Compound & Symmetry & System & Method & Result \\
\hline
Cs4TiSiAs4 & I222 & temperature: 900, bands: hse06, carriers: holes, doping: 19 & AMSET without the carriers' screening of phonons (r2SCAN's bands fitted to HSE06's, with spin-orbit coupling) & AMSET thermopower at 900 K for 10¹⁹ cm⁻³ hole doping 449 μV K⁻¹; maximum p-type power factor at 900 K from AMSET 3.5 μW/(cm K²); maximum p-type power factor along the best axis at 900 K from AMSET 10.8 μW/(cm K²); AMSET peak σS² along the most favorable axis divided by σS² along the least favorable axis at equal p-type doping and 900 K 276.4; dimensionless figure of merit at 900 K, optimized over hole concentration, for an assumed phonon thermal conductivity 0.27 \\
La3Cu3BiSb3 & R3c & temperature: 900, bands: hse06, carriers: holes, doping: 19 & AMSET without the carriers' screening of phonons (r2SCAN's bands fitted to HSE06's, with spin-orbit coupling) & AMSET thermopower at 900 K for 10¹⁹ cm⁻³ hole doping -19 μV K⁻¹; maximum p-type power factor at 900 K from AMSET 58.2 μW/(cm K²); maximum p-type power factor along the best axis at 900 K from AMSET 67.4 μW/(cm K²); AMSET peak σS² along the most favorable axis divided by σS² along the least favorable axis at equal p-type doping and 900 K 1.3; dimensionless figure of merit at 900 K, optimized over hole concentration, for an assumed phonon thermal conductivity 1.56 \\
Ag2MgGeTe4 & I-4 & temperature: 900, bands: hse06, carriers: holes, doping: 19 & AMSET without the carriers' screening of phonons (r2SCAN's bands fitted to HSE06's, with spin-orbit coupling) & AMSET thermopower at 900 K for 10¹⁹ cm⁻³ hole doping 434 μV K⁻¹ \\
K3HTe & Pm-3m & temperature: 900, bands: hse06, carriers: holes, doping: 19 & AMSET without the carriers' screening of phonons (r2SCAN's bands fitted to HSE06's, with spin-orbit coupling) & AMSET thermopower at 900 K for 10¹⁹ cm⁻³ hole doping 561 μV K⁻¹; maximum p-type power factor at 900 K from AMSET 1.8 μW/(cm K²); maximum p-type power factor along the best axis at 900 K from AMSET 1.8 μW/(cm K²); AMSET peak σS² along the most favorable axis divided by σS² along the least favorable axis at equal p-type doping and 900 K 1.0; dimensionless figure of merit at 900 K, optimized over hole concentration, for an assumed phonon thermal conductivity 0.15 \\
AgScTe2 & P6_3mc & temperature: 900, bands: hse06, carriers: holes, doping: 19 & AMSET without the carriers' screening of phonons (r2SCAN's bands fitted to HSE06's, with spin-orbit coupling) & AMSET thermopower at 900 K for 10¹⁹ cm⁻³ hole doping 299 μV K⁻¹; maximum p-type power factor at 900 K from AMSET 11.6 μW/(cm K²); maximum p-type power factor along the best axis at 900 K from AMSET 11.9 μW/(cm K²); AMSET peak σS² along the most favorable axis divided by σS² along the least favorable axis at equal p-type doping and 900 K 1.0; dimensionless figure of merit at 900 K, optimized over hole concentration, for an assumed phonon thermal conductivity 0.52 \\
Sn2As3P & Pbam & - & AMSET without the carriers' screening of phonons (r2SCAN's bands fitted to HSE06's, with spin-orbit coupling) & AMSET thermopower at 900 K for 10¹⁹ cm⁻³ hole doping 493 μV K⁻¹; 1/τ_POP (holes, pure crystal, 900 K) 38.6 per ps \\